First-principles data

r2SCAN run on gallium(II) oxide (Pbca, No. 61), Va_Ga (q = 0) finished: change in net magnetic moment per vacancy = 0.00 Bohr magnetons
r2SCAN+U run on Co6O7(OH)5 (P1) finished: mass density = 5.47 g cm⁻³
r2SCAN+rVV10 run on BaLuGaO4 (Pnma, No. 62) finished: magnetic moment per atom = 0.00 μB/atom
HSE06 run on CsKSi2 (I4_1/acd, No. 142) finished: calculated band gap = 1.78 eV
r2SCAN+rVV10 run on NaBiTeSe(10-14) surface (R3m, No. 160) finished: surface energy σ = 0.37 J m⁻²
r2SCAN+rVV10 run on Cs2F (P-4m2, No. 115) finished: mass density = 2.67 g cm⁻³, atomisation energy per atom = 2.65 eV per atom, density of states at the Fermi level = 0.447 per eV per atom
r2SCAN+U run on KBaCu3O6 (Cmcm) finished: bulk modulus B0 = 58 GPa
r2SCAN, against HSE06's band edges run on CdZnTe2 (I-42d), interstitial H finished: donor ionisation energy (EC − ED) = 0.70 eV, energy separation between the deepest defect level and the nearest band edge = 0.70 eV, energy of the defect's acceptor level (E_VBM = 0) = 1.11 eV, defect formation energy of interstitial hydrogen in the +1 charge state for EF at the top of the valence band = 1.09 eV
r2SCAN run on B20 PtAl finished: shear elastic modulus = 84 GPa, modulus of elasticity in tension = 220 GPa
r2SCAN+rVV10 run on Sc5As4Se (Immm) (remark: 97% if the elements aren't told apart) finished: fraction of the Wulff shape covered by the predominant {hkl} family = 63 %
PBEsol run on MoBe2 (Fd-3m, No. 227) finished: bulk resistivity at room temperature = 18.0 micro-ohm cm
r2SCAN run on BaSrC3 (C2/m, No. 12) finished: formation energy = -0.14 eV per atom
r2SCAN run on TiTaN2 (Cm, No. 8) finished: magnetic moment per atom = 0.00 μB/atom
the study of a defect (r2SCAN+rVV10, against HSE06's band edges) run on chalcopyrite BeSnAs2, H_i finished: E_f(defect) at EF = (EV + EC)/2 for the most favorable chemical potentials = 2.04 eV
a learned potential, on slabs that it relaxed and DFT didn't run on Fe4CoSb4 (I4/m, No. 87) finished: ⟨γ⟩_Wulff (MLIP-relaxed slabs, not DFT-relaxed) = 0.82 J m⁻², surface area share of the dominant form in the equilibrium morphology (slabs relaxed by ML potential, not DFT) = 60 %, flatness of the Wulff construction from slabs optimized with a machine-learned interatomic potential and not with DFT = 1, Wulff shape elongation (MLIP-relaxed slabs, no DFT relaxation) = 1.93, sphericity of the equilibrium crystal shape from slabs relaxed with a machine-learning potential rather than DFT = 0.87
r2SCAN run on ScHf2Pb2N2 (P2/m) finished: mass density = 10.75 g cm⁻³, atomisation energy per atom = 5.72 eV per atom, density of states at the Fermi level = 0.296 per eV per atom
vdW-DF3-opt2 run on Pb3Ta2SeS3 (R3m, No. 160) finished: mass density = 9.19 g cm⁻³, energy relative to the most stable decomposition products = 25 meV atom⁻¹, density of states at the Fermi level = 0.37 per eV per atom
r2SCAN run on Hf5Co2Ni10 (Imm2, No. 44) finished: magnetic moment per atom = 0.16 μB/atom
r2SCAN run on beryllium tungstate (Pm-3n, No. 223) finished: self-trapped hole (STH) binding energy = 0.52 eV, STH level depth = 1.31 eV
r2SCAN run on Ca3Hf5Zr2N10(10-17) surface (R-3m, No. 166) finished: surface energy σ = 1.92 J m⁻²
HSEsol run on Cu12Hg6Sn5SiTe24 (C2, No. 5) finished: formation energy = -0.25 eV per atom
HSE06 run on Sr3P2H4 (R-3m, No. 166) finished: calculated band gap = 2.10 eV
r2SCAN run on Mg2Pd2PtBi (P4/nmm, No. 129) finished: mass density = 10.05 g cm⁻³, atomisation energy per atom = 3.82 eV per atom, density of states at the Fermi level = 0.309 per eV per atom
HSE06 run on Ge3TeSe2 (Pnma, No. 62) finished: calculated band gap = 0.97 eV
r2SCAN run on thallium bismuth disulfide(10-13) surface (P6_3/mmc, No. 194) finished: surface energy σ = 0.26 J m⁻²
r2SCAN run on LaAlN2 (I-42d) finished: shear elastic modulus = 60 GPa, modulus of elasticity in tension = 157 GPa
HSE06 run on Cr3Mo2O12 (Pbcn, No. 60) finished: calculated minimum direct band gap = 3.21 eV
HSE06 run on Li2H3IO6 (Cm) finished: calculated band gap = 4.52 eV
r2SCAN run on FeNi2Pd3(131) surface (Cmmm, No. 65) finished: surface energy σ = 1.71 J m⁻²
r2SCAN run on LuCoO3 perovskite (Pnma) finished: bulk modulus B0 = 231 GPa
r2SCAN run on Mg4Mo6O15 (Fmm2, No. 42) finished: magnetic moment per atom = 0.00 μB/atom
r2SCAN run on NaTi2O4 (Fd-3m) finished: mass density = 3.77 g cm⁻³, energy relative to the most stable decomposition products = 38 meV atom⁻¹, atomisation energy per atom = 6.11 eV per atom, density of states at the Fermi level = 0.24 per eV per atom